Pca2₁ Hf0.5Zr0.5O2 with 6.25% Si on the cation sites, fully relaxed (zero stress), one Hf15Zr15Si2O64 SQS realization, single ferroelectric domain, Voigt axes 1 ∥ long lattice vector and 3 ∥ P counted from fluorite by DFT-PBEsol (remark: not checked against measurements) => piezoelectric tensor component e33 -1.71 C m⁻², piezoelectric tensor component e31 -2.01 C m⁻², piezoelectric tensor component e32 -1.59 C m⁻², piezoelectric tensor component e15 -0.38 C m⁻², piezoelectric tensor component e24 0.80 C m⁻²
a-InGaZnO4 (cooling rate 3 K/ps), 16 O atoms (those within 4 Å of the defect) at an O vacancy holding one H (charge -1; as H on metal; the missing O was bonded to 1 In, 1 Ga and 1 Zn; nearest metals In at 1.7 Å, Ga at 1.8 Å, Zn at 2.1 Å, Zn at 2.8 Å and Ga at 3.1 Å) by DFT-r2SCAN (remark: not checked against measurements; a learned potential made the glass; metals trap two of the electrons, and in HSE06 such forms are almost never as stable as charge +1; without the cell's charged background, about 0.2 eV higher per unit of positive charge) => mean initial-state chemical shift in O 1s binding energy with respect to the same sites in the defect-free host -0.14 eV